Calculated properties

According to r2SCAN meta-GGA, FeNi2Te in I4/mmm has a bulk modulus K of 34 GPa.